* C12H14N2O10U in P-1: r²SCAN+rVV10 rigidity modulus 6.3 GPa, Young's modulus (Y) 16.2 GPa, lateral contraction ratio ν 0.29, crystal density 2.36 g/cm^3, modulus of hydrostatic compression 12.6 GPa, elastic anisotropy (universal index) 1.8
* C8H12F6N4O6S2Zn in P-1: r²SCAN+rVV10 C–H nearest-neighbor distance 1.08 angstrom, C–N nearest-neighbor distance 1.16 angstrom, C–F nearest-neighbor distance 1.33 angstrom, O–S nearest-neighbor distance 1.44 angstrom, Zn–N nearest-neighbor distance 1.98 angstrom